amorphous SiO<sub>2</sub> with 4.1×10¹⁴ OH/cm², MoO2Cl2 adsorbed on a full inhibitor layer of phenylphosphonic acid (bound by PhPO3H2 + OH* → PC6H6O3* + H2O; 3.4 per nm²), less one molecule per cell,, 1.45 nm² supercell | optB88-vdW//r²SCAN+rVV10 (remark: not checked against measurements; one patch of a glass that a learned potential made; the slab has a lower form) | energy of molecular adsorption, with negative values meaning bound -1.42 eV
clean Cu(111) surface, reaction Ru(acac)3 → Ru(acac)2* + acac* (Ru(acac)3 = tris(acetylacetonato)ruthenium), surface cell area 1.48 nm², p = 10 Pa | transition-state theory on r²SCAN+rVV10 (remark: this method missed its lab check on sticking probabilities; a lower, reacted state exists; the saddle may be that of another motion) | Arrhenius activation energy for reaction from the adsorbed state (250 °C) 0.41 eV | log10 of the forward prefactor in s⁻¹ at 250 °C, with the adsorbed state as the initial state 12.6 | log10 of the rate constant from the adsorbed state in s⁻¹ at 250 °C 8.7 | log10 k<sub>r</sub> (reverse reaction, k<sub>r</sub> in s⁻¹) at 250 °C 2.2 | log10 of the forward turnover frequency in s⁻¹ at 250 °C, neglecting the reverse reaction 2.9
amorphous HfO<sub>2</sub> with 6.7×10¹⁴ OH/cm², (cyclopentadienyl)tris(dimethylamido)hafnium adsorbed on a full inhibitor layer of trimethoxy(phenyl)silane (bound by SiPh(OMe)3 + H* → SiC8H11O2* + CH4O; 2.5 per nm²), 1.19 nm² supercell | transition-state theory on ωB97M-V//r²SCAN+rVV10 (remark: not checked against measurements; one patch of a glass that a learned potential made; with estimated vibrations) | Arrhenius activation energy for molecular desorption (250 °C) 0.80 eV | decadic logarithm of the molecular desorption rate constant in s⁻¹ at 150 °C 9.6 | decadic logarithm of the molecular desorption rate constant in s⁻¹ at 250 °C 11.4 | decadic logarithm of the molecular desorption rate constant in s⁻¹ at 350 °C 12.6
amorphous MoO<sub>3</sub> slab with a surface OH density of 4.1 per nm², modeling the native oxide on molybdenum, H2 adsorbed on a full inhibitor layer of butanethiol (bound by BuSH + OH* → C4H9S* + H2O; 4.1 per nm²), 1.46 nm² supercell | transition-state theory on optB88-vdW//r²SCAN+rVV10 (remark: r2SCAN+rVV10 missed its lab check on layers' densities and losses; one patch of a glass that a learned potential made) | Arrhenius activation energy for molecular desorption (250 °C) 0.01 eV | decadic logarithm of the molecular desorption rate constant in s⁻¹ at 150 °C 12.6 | decadic logarithm of the molecular desorption rate constant in s⁻¹ at 250 °C 12.7 | decadic logarithm of the molecular desorption rate constant in s⁻¹ at 350 °C 12.7 | decadic logarithm of the molecular desorption rate constant in s⁻¹ at 450 °C 12.7
amorphous Si<sub>3</sub>N<sub>4</sub>, surface groups: 4.3 NH<sub>2</sub>/nm² + 4.3 NH/nm², reaction [C8H17O3P]H* + MoO2Cl2 → [C8H17O3P]MoO2Cl* + HCl at a full inhibitor layer of octylphosphonic acid (bound by OctPO3H2 + NH2* → PC8H18O3* + NH3; 4.3 per nm²), less one molecule per cell,, 1.16 nm² supercell | r²SCAN+rVV10 (remark: not checked against measurements; an unconfirmed saddle; its edge-sharing tetrahedra may be unusually reactive; one patch of a glass that a learned potential made; the reference layer relaxed to a lower form; the slab has a lower form) | apparent barrier (transition state vs. separated reactants) -0.05 eV | activation barrier from the adsorbed state 0.50 eV
amorphous TiO<sub>2</sub> with 4.1×10¹⁴ OH/cm², reaction O-H* + TiCl4 → O-TiCl3* + HCl at a full inhibitor layer of (dimethylamino)trimethylsilane (bound by SiMe3(NMe2) + H* → SiC3H9* + C2H7N; 3.4 per nm²), less one molecule per cell,, 1.46 nm² supercell | r²SCAN+rVV10 (remark: not checked against measurements; one patch of a glass that a learned potential made) | apparent barrier (transition state vs. separated reactants) -0.30 eV | activation barrier from the adsorbed state 0.79 eV | change in transition-state energy on inhibition, inhibited minus uninhibited, most favourable site on each surface 0.78 eV | ΔE, separated reactants → adsorbed products -0.84 eV | ΔE, separated reactants → separated products -0.53 eV
clean W(110) surface, reaction Hf(MeCp)2Me(OMe) → C14H19HfO* + H* (by C-H scission; Hf(MeCp)2Me(OMe) = methoxo(methyl)bis(methylcyclopentadienyl)hafnium) at a full inhibitor layer of butanethiol (bound by BuSH → C4H9S* + ½ H2; 6.1 per nm²), less one molecule per cell,, 1.48 nm² supercell | rev-vdW-DF2//r²SCAN+rVV10 (remark: not checked against measurements; the reference layer relaxed to a lower form) | ΔE, separated reactants → adsorbed products 1.27 eV
pristine TiN(100), reaction [C8H17S]* + MoCl5 → Cl* + [C8H17S]MoCl4 at a full inhibitor layer of 1-octanethiol (bound by OctSH → C8H17S* + ½ H2; 5.6 per nm²), less one molecule per cell,, 1.78 nm² supercell | rev-vdW-DF2//r²SCAN+rVV10 (remark: not checked against measurements; the reference layer relaxed to a lower form) | ΔE, separated reactants → separated products 0.00 eV
clean Mo(110) surface, MoO2Cl2 adsorbed on a full inhibitor layer of octylphosphonic acid (bound by OctPO3H2 → PC8H18O3* + ½ H2; 5.9 per nm²), less one molecule per cell,, 1.54 nm² supercell | rev-vdW-DF2//r²SCAN+rVV10 (remark: not checked against measurements; it binds more strongly between the inhibitors; the reference layer relaxed to a lower form) | energy of molecular adsorption, with negative values meaning bound -0.76 eV
clean Ru(0001) surface, RuO4 adsorbed on a full inhibitor layer of 1-hexyne (bound by BuCCH → C6H9* + ½ H2; 6.3 per nm²), less one molecule per cell,, 1.57 nm² supercell | r²SCAN+rVV10 (remark: not checked against measurements; it binds more strongly between the inhibitors; the adsorbed precursor is ionized, so this holds only at about one per cell) | energy of molecular adsorption, with negative values meaning bound -0.84 eV
H-terminated Si<sub>0.5</sub>Ge<sub>0.5</sub>(100)-(2×1) (one H per dimer atom), MoOCl4 adsorbed, surface cell area 1.22 nm², p = 10 Pa | transition-state theory on optB88-vdW//r²SCAN+rVV10 (remark: not checked against measurements; an electron probably moves on adsorption; one random arrangement of the alloy) | log10 of the fractional coverage of physisorbed or chemisorbed intact molecules in equilibrium with the gas at 250 °C, not counting reactions -3.5
hydroxylated (0001) surface of hexagonal La<sub>2</sub>O<sub>3</sub> with 10.0 OH groups per nm², reaction [C6H6N]* + Ru(EtCp)2 → EtCp* + [C6H6N]Ru(EtCp) (Ru(EtCp)2 = bis(ethylcyclopentadienyl)ruthenium) at a full inhibitor layer of aniline (bound by aniline + OH* → C6H6N* + H2O; 3.3 per nm²), 1.20 nm² supercell | optB88-vdW//r²SCAN+rVV10 (remark: not checked against measurements; from a constrained structure, not a true saddle; the slab has a lower form; the surface has many forms, and lower ones may exist) | apparent barrier (transition state vs. separated reactants) 4.53 eV | activation barrier from the adsorbed state 5.52 eV
clean Pt(111) surface, reaction [C4H10O3P]* + Ru(tmm)(CO)3 → [C4H10O3P]Ru(tmm)(CO)2* + CO (Ru(tmm)(CO)3 = tricarbonyl(trimethylenemethane)ruthenium) at a full inhibitor layer of butylphosphonic acid (bound by BuPO3H2 → PC4H10O3* + ½ H2; 4.8 per nm²), surface cell area 1.67 nm², p = 10 Pa | transition-state theory on optB88-vdW//r²SCAN+rVV10 (remark: not checked against measurements; an unconfirmed saddle; with estimated vibrations) | Arrhenius activation energy for reaction from the adsorbed state (250 °C) 1.51 eV | log10 of the rate constant from the adsorbed state in s⁻¹ at 250 °C -2.8 | log10 k<sub>r</sub> (reverse reaction, k<sub>r</sub> in s⁻¹) at 250 °C 11.1 | log10 of the reactive sticking coefficient at 250 °C -17.0
amorphous InGaZnO<sub>4</sub> with 6.9×10¹⁴ OH/cm², reaction MoOCl4 → MoOCl3* + Cl*, 1.16 nm² supercell | optB88-vdW//r²SCAN+rVV10 (remark: r2SCAN+rVV10 missed its lab check on barriers; a higher saddle may lie on the way; includes a rearrangement of the surface; one patch of a glass that a learned potential made; other bonds change too; the adsorbed molecule has a nearly broken bond; the slab has a lower form) | activation barrier from the adsorbed state 0.28 eV
pristine TiC(100), reaction RuO4 → RuO2* + O* + O*, surface cell area 1.21 nm², p = 10 Pa | transition-state theory on r²SCAN+rVV10 (remark: this method missed its lab check on sticking probabilities; a structure isn't fully relaxed; the path was followed in a higher electronic state) | log10 of the net turnover frequency in s⁻¹ at 150 °C, neglecting competing reactions -4.0 | log10 of the net turnover frequency in s⁻¹ at 250 °C, neglecting competing reactions -0.7 | log10 of the net turnover frequency in s⁻¹ at 350 °C, neglecting competing reactions 1.6 | log10 of the net turnover frequency in s⁻¹ at 450 °C, neglecting competing reactions 3.2
amorphous Al2O3 with 7.2 F per nm², reaction [C6H6N]H* + Hf(NMe2)4 → [C6H6N]Hf(NMe2)3* + HNMe2 (Hf(NMe2)4 = tetrakis(dimethylamido)hafnium) at a full inhibitor layer of aniline (bound by aniline → aniline*; 0.9 per nm²), 1.11 nm² cell, gas at 10 Pa | transition-state theory on optB88-vdW//r²SCAN+rVV10 (remark: not checked against measurements; an unconfirmed saddle; one patch of a glass that a learned potential made; the slab has a lower form; with estimated vibrations) | log10 of the net turnover frequency in s⁻¹ at 150 °C, neglecting competing reactions 4.1 | log10 of the net turnover frequency in s⁻¹ at 250 °C, neglecting competing reactions 4.1 | log10 of the net turnover frequency in s⁻¹ at 350 °C, neglecting competing reactions 3.9
bare Co(0001), reaction [C2H5O]* + MoCl5 → Cl* + [C2H5O]MoCl4* at a full inhibitor layer of ethanol (bound by EtOH → C2H5O* + ½ H2; 5.4 per nm²), 1.47 nm² cell | rev-vdW-DF2//r²SCAN+rVV10 (remark: not checked against measurements; its electronic state is in doubt) | ΔE, separated reactants → adsorbed products -1.13 eV
w-CoO(0001) with a bridging OH density of 5.7 × 10¹⁴ cm⁻² (Co native oxide model), reaction C2H5O* + H2O → EtOH + OH* at a full inhibitor layer of ethanol (bound by EtOH + OH* → C2H5O* + H2O; 5.7 per nm²), 1.40 nm² supercell | HSE06-D3(BJ)//r²SCAN+rVV10 (remark: r2SCAN+rVV10 missed its lab check on layers' densities and losses; the reference surface relaxed to a lower form) | apparent barrier (transition state vs. separated reactants) -0.16 eV | ΔE, separated reactants → adsorbed products -0.23 eV | ΔE, separated reactants → separated products 0.24 eV | energy of desorption of the volatile product 0.47 eV
bare β-Mo2N(001), reaction MoCl5 → MoCl4* + Cl*, 1.44 nm² supercell | r²SCAN+rVV10 (remark: this method missed its lab check on barriers; r2SCAN+rVV10's magnetism here may be an artefact; the slab has a lower form) | activation barrier from the adsorbed state 0.31 eV | apparent barrier (transition state vs. separated reactants) -6.94 eV
amorphous-like RuO<sub>2</sub> layer on Ru(0001) with 3.8 surface OH per nm² (modelling Ru's native oxide), reaction O-H* + Ti(NMe2)4 → O-Ti(NMe2)3* + HNMe2 (Ti(NMe2)4 = tetrakis(dimethylamido)titanium), surface cell area 1.57 nm², p = 10 Pa | transition-state theory on r²SCAN+rVV10 (remark: this method missed its lab check on sticking probabilities; a structure isn't fully relaxed; one patch of a glass that a learned potential made) | log10 k<sub>r</sub> (reverse reaction, k<sub>r</sub> in s⁻¹) at 250 °C 7.0 | log10 of the reactive sticking coefficient at 250 °C 0.0